r2SCAN+rVV10 predicts that polar orthorhombic (Pca21) Hf0.75Zr0.25O2 with Ca on 3.12% of the cation sites and compensating vacancies on 1.56% of the O sites (stress-free, one quasi-random Hf23Zr8CaO63 cell) has a tr(ε^S)/3 (static, relative) of 21.8, a static dielectric constant along the long a axis at fixed strain of 19.3, a static dielectric constant along b at fixed strain of 23.1 and a low-frequency dielectric constant along [001], the polar axis, at constant strain of 23.1. HSE predicts that P21/c-phase Hf0.5Zr0.5O2 with 3.12% of cation sites Al, 3.12% of cation sites Gd and 1.56% of O sites vacant to compensate charge (σ = 0, single SQS configuration, Hf15Zr15AlGdO63) has a tr(ε^S)/3 (static, relative) of 18.2, a lowest principal clamped static permittivity ε^S of 15.7, a middle eigenvalue of the static dielectric tensor at fixed strain of 19.0 and a maximum principal static dielectric constant, strain-clamped of 19.8. HSE gives K-doped, O-deficient tetragonal HfO2 (P42/nmc) with K on 6.25% of cation sites and compensating vacancies on 4.69% of O sites (σ = 0, single SQS configuration, Hf30K2O61) (remark: the same calculation in r2SCAN+rVV10 missed its lab check; the tetragonal cell is distorted, and is tetragonal only on average; the cell is held, and may deform if free) a tr(ε^S)/3 (static, relative) of 33.6, a lowest principal clamped static permittivity ε^S of 22.5, a middle eigenvalue of the static dielectric tensor at fixed strain of 25.4 and a maximum principal static dielectric constant, strain-clamped of 52.8. DFT-LDA gives tetragonal P42/nmc HfO2 co-doped with La on 3.12% of cation sites and H on 1.56% of anion sites (σ = 0, single SQS configuration, Hf31LaO63H) (remark: the same calculation in r2SCAN+rVV10 missed its lab check; the cell is held, and may deform if free; linear only in small fields; functionals disagree widely) a tr(ε^S)/3 (static, relative) of 61.2, a lowest principal clamped static permittivity ε^S of 19.5, a middle eigenvalue of the static dielectric tensor at fixed strain of 73.6 and a maximum principal static dielectric constant, strain-clamped of 90.6. r2SCAN+rVV10 gives polar orthorhombic (Pca21) ZrO2 with Sn on 6.25% of the cation sites ((111) film at -2% biaxial strain, one quasi-random Zr30Sn2O64 cell) (remark: not checked against measurements) a tr(ε^S)/3 (static, relative) of 23.3, a static dielectric constant normal to the film at fixed strain of 24.4, a tr(ε∞)/3 of 5.04, a static dielectric constant along the long a axis at fixed strain of 20.0, a static dielectric constant along b at fixed strain of 24.1 and a low-frequency dielectric constant along [001], the polar axis, at constant strain of 25.9. DFT-LDA gives HfO2 with the monoclinic P21/c structure, Lu acceptors on 6.25% of the cation sublattice, O-site vacancies (1.56%) providing charge compensation (polar-phase (111) in-plane lattice, ε∥ = -2%, this phase in its lowest-energy epitaxial orientation, single quasirandom Hf30Lu2O63 supercell) (remark: not checked against measurements; the monoclinic phase is strongly distorted) a tr(ε^S)/3 (static, relative) of 21.2, a static permittivity normal to the film at fixed strain, with its long axis at about 55° to the film's normal, its twofold axis at about 55° to the film's normal and the normal within its acute angle of 20.9, a tr(ε∞)/3 of 4.93, a lowest principal clamped static permittivity ε^S of 15.9, a middle eigenvalue of the static dielectric tensor at fixed strain of 20.1 and a maximum principal static dielectric constant, strain-clamped of 27.7. GGA-PBEsol predicts that CaTiO3 perovskite, 2 K_Ca + 1 V_O per 8 f.u. (stress-free Pm cell, most stable ordering found, pseudocubic frame with a ≤ b ≤ c, single-domain state at 0 K, strain held fixed) (remark: the same calculation in r2SCAN+rVV10 missed its lab check; the perovskite cell's tilts and polarity may come from its cation order; a very soft mode makes the permittivity uncertain along one axis; functionals disagree over twofold along one direction; the cell is polar, so this may be a frozen ferroelectric's response; r2SCAN+rVV10 overestimates undoped CaTiO3's permittivity) has an average total (electronic + ionic) dielectric constant of 295, a static k-value in the a direction of 700, a static relative permittivity along the b axis of 101 and a static dielectric constant along c of 85.3. r2SCAN+rVV10 with PBEsol's Born charges and ε∞ predicts that La/Li-substituted CaTiO3 in the perovskite structure (1 Ca-site La and 1 Ca-site Li per 8 f.u.) (stress-free Pm cell, most stable ordering found, pseudocubic frame with a ≤ b ≤ c, single-domain state at 0 K, strain held fixed) (remark: this method missed its lab check; the perovskite cell's tilts and polarity may come from its cation order; the cell is polar, so this may be a frozen ferroelectric's response; r2SCAN+rVV10 overestimates undoped CaTiO3's permittivity) has an average total (electronic + ionic) dielectric constant of 117, a static k-value in the a direction of 141, a static relative permittivity along the b axis of 157 and a static dielectric constant along c of 52.9. DFT-LDA gives tetragonal (P42/nmc) ZrO2 with Mg on 3.12% of the cation sites, compensating vacancies on 1.56% of the O sites and uncompensated vacancies on 1.56% of the O sites (stress-free, one quasi-random Zr31MgO62 cell) (remark: the same calculation in r2SCAN+rVV10 missed its lab check) a tr(ε^S)/3 (static, relative) of 39.1, a lowest principal clamped static permittivity ε^S of 21.4, a middle eigenvalue of the static dielectric tensor at fixed strain of 47.1 and a maximum principal static dielectric constant, strain-clamped of 48.9. HSE gives P21/c HfO2 with Se substituting for 6.25% of the anions (unstrained Hf32O60Se4 supercell) a tr(ε^S)/3 (static, relative) of 19.9, a lowest principal clamped static permittivity ε^S of 17.1, a middle eigenvalue of the static dielectric tensor at fixed strain of 20.4 and a maximum principal static dielectric constant, strain-clamped of 22.2. r²SCAN gives P42/nmc tetragonal Hf0.5Zr0.5O2 containing 3.12% lanthanum and 3.12% phosphorus on the metal sites (σ = 0, single SQS configuration, Hf15Zr15LaPO64) (remark: the same calculation in r2SCAN+rVV10 missed its lab check; the tetragonal cell is distorted, and is tetragonal only on average; linear only in small fields) a tr(ε^S)/3 (static, relative) of 43.1, a lowest principal clamped static permittivity ε^S of 22.0, a middle eigenvalue of the static dielectric tensor at fixed strain of 51.6 and a maximum principal static dielectric constant, strain-clamped of 55.8. HSE predicts that tetragonal P42/nmc ZrO2 co-doped with Al on 3.12% of cation sites and H on 1.56% of anion sites (σ = 0, single SQS configuration, Zr31AlO63H) (remark: the same calculation in r2SCAN+rVV10 missed its lab check) has a tr(ε^S)/3 (static, relative) of 47.5, a lowest principal clamped static permittivity ε^S of 18.6, a middle eigenvalue of the static dielectric tensor at fixed strain of 60.1 and a maximum principal static dielectric constant, strain-clamped of 63.9. DFT-LDA predicts that a perovskite cell of 8 SrTiO3 units with co-substitution of 1 Sr by Na and 1 Ti by Nb (1 SQS, σ = 0, Cm, apc ≤ bpc ≤ cpc, monodomain, 0 K, clamped lattice) (remark: the same calculation in r2SCAN+rVV10 missed its lab check; a very soft mode makes the permittivity uncertain along one axis; the cell is polar, so this may be a frozen ferroelectric's response; omits the quantum motion that keeps real SrTiO3 non-polar) has an average total (electronic + ionic) dielectric constant of 179, a static k-value in the a direction of 166, a static relative permittivity along the b axis of 186 and a static dielectric constant along c of 186. GGA-PBEsol gives 3.12 cat.% Ca-doped tetragonal Hf0.5Zr0.5O2 (P42/nmc) with 1.56% compensating plus 1.56% uncompensated vacancies on the O sites (σ = 0, single SQS configuration, Zr16Hf15CaO62) (remark: the same calculation in r2SCAN+rVV10 missed its lab check; functionals disagree widely) a tr(ε^S)/3 (static, relative) of 62.8, a lowest principal clamped static permittivity ε^S of 21.4, a middle eigenvalue of the static dielectric tensor at fixed strain of 64.0 and a maximum principal static dielectric constant, strain-clamped of 103.0. HSE gives tetragonal P42/nmc ZrO2 containing 12.5 substitutional Ce atoms per 100 cation sites (dopants successively filling adjacent cation sheets normal to the polar phase's [100] direction) (unstrained Zr28Ce4O64 supercell) (remark: the same calculation in r2SCAN+rVV10 missed its lab check) a tr(ε^S)/3 (static, relative) of 56.3, a lowest principal clamped static permittivity ε^S of 19.9, a middle eigenvalue of the static dielectric tensor at fixed strain of 74.2 and a maximum principal static dielectric constant, strain-clamped of 74.7. HSE gives the P21/c monoclinic phase of Hf0.5Zr0.5O2 with Si dopants on 6.25% of cation sites and Ce co-dopants on 6.25% (σ = 0, single SQS configuration, Hf14Zr14Si2Ce2O64) a tr(ε^S)/3 (static, relative) of 18.7, a lowest principal clamped static permittivity ε^S of 16.3, a middle eigenvalue of the static dielectric tensor at fixed strain of 18.7 and a maximum principal static dielectric constant, strain-clamped of 20.9. r²SCAN gives P42/nmc tetragonal HfO2 containing 3.12% lanthanum and 3.12% vanadium on the metal sites (σ = 0, single SQS configuration, Hf30LaVO64) (remark: the same calculation in r2SCAN+rVV10 missed its lab check; the tetragonal cell is distorted, and is tetragonal only on average; linear only in small fields) a tr(ε^S)/3 (static, relative) of 34.2, a lowest principal clamped static permittivity ε^S of 19.3, a middle eigenvalue of the static dielectric tensor at fixed strain of 36.2 and a maximum principal static dielectric constant, strain-clamped of 47.2. GGA-PBEsol gives ZrO2 with the monoclinic P21/c structure, Gd acceptors on 12.5% of the cation sublattice, O-site vacancies (3.12%) providing charge compensation (polar-phase (001) in-plane lattice, ε∥ = +2%, this phase in its lowest-energy epitaxial orientation, single quasirandom Zr28Gd4O62 supercell) (remark: not checked against measurements) a tr(ε^S)/3 (static, relative) of 20.5, a static relative permittivity perpendicular to the film, strain fixed, long and twofold axes in-plane of 22.9, a tr(ε∞)/3 of 5.13, a lowest principal clamped static permittivity ε^S of 17.9, a middle eigenvalue of the static dielectric tensor at fixed strain of 20.9 and a maximum principal static dielectric constant, strain-clamped of 22.9. r²SCAN gives P42/nmc tetragonal HfO2 containing 6.25% silicon and 6.25% titanium on the metal sites (σ = 0, single SQS configuration, Hf28Si2Ti2O64) (remark: the same calculation in r2SCAN+rVV10 missed its lab check; the tetragonal cell is distorted, and is tetragonal only on average; the cell is held, and may deform if free) a tr(ε^S)/3 (static, relative) of 41.2, a lowest principal clamped static permittivity ε^S of 18.4, a middle eigenvalue of the static dielectric tensor at fixed strain of 50.8 and a maximum principal static dielectric constant, strain-clamped of 54.3. DFT-LDA gives the polar Pca2₁ phase of Hf0.5Zr0.5O2 doped with N on 3.12% of anion sites and compensated by vacancies on 1.56% of O sites ((001) film, εxx = εyy = -2%, single SQS cell (Hf16Zr16O61N2)) (remark: not checked against measurements) a tr(ε^S)/3 (static, relative) of 21.5, a static dielectric constant normal to the film at fixed strain of 23.1, a tr(ε∞)/3 of 5.43, a static dielectric constant along the long a axis at fixed strain of 18.9, a static dielectric constant along b at fixed strain of 22.3 and a low-frequency dielectric constant along [001], the polar axis, at constant strain of 23.1. DFT-LDA predicts that tetragonal (P42/nmc) HfO2 with Sc on 6.25% of the cation sites and Mo on 3.12% of the cation sites (stress-free, one quasi-random Hf29Sc2MoO64 cell) (remark: the same calculation in r2SCAN+rVV10 missed its lab check) has a tr(ε^S)/3 (static, relative) of 47.3, a lowest principal clamped static permittivity ε^S of 19.9, a middle eigenvalue of the static dielectric tensor at fixed strain of 59.0 and a maximum principal static dielectric constant, strain-clamped of 63.1.